Calculated properties

Task: estimate the GGA-PBEsol result for Pd3CuAg2 (P-3m1, #164).
Answer: longitudinal acoustic velocity (polycrystalline average) 4.279 km/s, transverse acoustic velocity vT in polycrystalline form 1.700 km/s and θD from the mean sound velocity 233.5 K